{"formula": "ZnCd2WN4", "sg": "Pc", "case": "+1.5% biaxial strain in the (001) plane", "xc": "r2SCAN meta-GGA", "atomic volume [Å^3/atom]": 14.5}
{"formula": "In3GaSbP3", "sg": "R3m", "case": "-0.5% biaxial strain in the (0001) plane", "xc": "DFT (PBE)", "atomic volume [Å^3/atom]": 27.1}